Calculated properties

Compound & Space group & Case & Theory & Result \\
\hline
zircon-type LuPO$_{4}$ & I4$_{1}$/amd & Y dopant on a Lu site, 1 out of 6 & DFT-PBEsol & lattice constant a 6.809 Å; lattice constant c 5.960 Å; mean distance from the doped site to its 8 nearest neighbours 2.315 Å; change in volume per atom 0.571 % \\
2H-MoSSe & - & - & rev-vdW-DF2 & lattice constant a 3.234 Å; lattice constant c 12.64 Å \\